{"formula": "P4/nmm BiOCl(001) on P21/m ZrSe3(001)", "xc": "r2SCAN+rVV10", "ideal work of separation (W_sep) [J/m²]": 0.234, "shortest film–substrate distance [angstrom]": 3.51, "dipole potential step across the interface [eV]": 0.127}
{"formula": "A15 W(100)/trirutile MgSb2O6(001)", "xc": "r2SCAN+rVV10", "remark": "this method failed a lab check: work of separation", "ideal work of separation (W_sep) [J/m²]": 4.52}
{"formula": "cubic ZnTe(111)B/rhombohedral GeSb2Te4(0001)", "xc": "r2SCAN+rVV10", "ideal work of separation (W_sep) [J/m²]": 0.370, "shortest film–substrate distance [angstrom]": 2.69, "dipole potential step across the interface [eV]": 1.33}
{"formula": "tetragonal SnO(001)/orthorhombic GeSe(001)", "xc": "r2SCAN+rVV10", "ideal work of separation (W_sep) [J/m²]": 0.357, "shortest film–substrate distance [angstrom]": 3.16, "dipole potential step across the interface [eV]": -0.185}
{"formula": "trigonal La2O3(0001)/hexagonal InGaO3(0001)", "xc": "r2SCAN+rVV10", "ideal work of separation (W_sep) [J/m²]": 1.16, "shortest film–substrate distance [angstrom]": 1.84, "dipole potential step across the interface [eV]": 0.633}
{"formula": "cubic GaSb(110)/rhombohedral LaAlO3(11-20)", "xc": "r2SCAN+rVV10", "ideal work of separation (W_sep) [J/m²]": 0.734, "shortest film–substrate distance [angstrom]": 1.94, "dipole potential step across the interface [eV]": 0.912}
{"formula": "cubic Ir(111)/Chevrel-phase Mo3Te4(11-20)", "xc": "r2SCAN+rVV10", "ideal work of separation (W_sep) [J/m²]": 2.20, "shortest film–substrate distance [angstrom]": 2.59, "work function of Ir minus that of Mo3Te4 [eV]": 0.414}
{"formula": "hexagonal Ti(10-11)/ilmenite-type CaSnO3(01-12)", "xc": "r2SCAN+rVV10", "remark": "this method failed a lab check: work of separation", "ideal work of separation (W_sep) [J/m²]": 3.63}